Compound	Symmetry	System	Functional	Shortest distance from Mg to the nearest Mg [Å]	Shortest distance from Mg to the nearest Ru [Å]	Shortest distance from Mg to the nearest Al [Å]	Shortest distance from Ru to the nearest Ru [Å]	Shortest distance from Ru to the nearest Al [Å]	Shortest distance from Al to the nearest Al [Å]
cubic RuAl (ruthenium aluminide)	Pm3̄m	randomly distributed Mg_Ru substitutional defects, defect-to-lattice-site ratio 2.8:100, corresponding to 6% of the ruthenium positions	DFT-PBEsol	3.10	2.76	2.63	2.88	2.46	2.72